Simulation summary

According to rVV10, trigonal Sn3GeSSe7 (P3m1) has a calculated energy separation between the highest filled and lowest empty states of 0.000 eV.

At the r²SCAN level, Ga_B in AlB2-type ZrB2 (P6/mmm) (1 out of 16) shows a unit-cell parameter a of 3.223 Å, a c of 3.581 Å, an avg. dopant–NN distance (3 neighbors) of 2.011 Å and a ΔV/V (per-atom volumes) of 4.383 %.

At the r²SCAN level, tetragonal MgNbPd6 (P4/mmm) shows a unit-cell parameter a of 3.946 Å and a c of 7.820 Å.

According to HSE, Sn substituting for Fe in Rb3FeO3 (C2/m) (1 in 6) has a unit-cell parameter a of 7.474 Å, a cell parameter along the b axis of 11.67 Å, a c of 6.853 Å, an avg. dopant–NN distance (4 neighbors) of 2.060 Å and a ΔV/V (per-atom volumes) of 1.891 %.

According to r2SCAN+SOC, a (110)-oriented orthorhombic In2NAs surface (Pmc21) (slab thickness = 6.7 Å) has a valence band maximum below the vacuum level of 5.28 eV.

At the TASK level, Sr2TiCrO6 (Fm-3m) shows a mean density of states in a window of roughly ±0.4 eV centred on E_F of 0.297 states/eV per atom, a spin polarization P close to the Fermi level of 99.87 % and a largest local magnetic moment (spin contribution) of 2.238 μ_B.

According to r²SCAN, the (110) surface of Y2CoZn (Fm-3m) (9.6 Å film) has a γ_surf of 1.18 J/m^2.

According to vdW-DF-cx, a nanosheet of monoclinic Hf3TiS3Se5 (Pm) (1 ML) has a valence band maximum below the vacuum level of 5.70 eV.

At the HSE level, monoclinic Ag3InP2O8 (C2/m) shows a mean Ag–neighbor distance (2 nearest neighbors) of 2.349 Å.

At the HSE level, a (10-10)-oriented trigonal MgLa3Al2 surface (P-3m1) (slab thickness = 9.3 Å) shows a workfunction of 3.22 eV.

At the SevenNet-l3i5 (machine-learned potential) level, monoclinic CaLa2HfO6 (P21/c) shows a bulk modulus B_0 of 127 GPa.

At the r²SCAN level, neutral V_Pt (next to 4 Mg and 5 Sc) in orthorhombic MgSc3Pt2 (Pmc21) (24-site supercell) shows an average nearest-neighbor outward relaxation at the defect site of 0.040 Å and a maximum host-atom displacement Δr_max of 0.219 Å.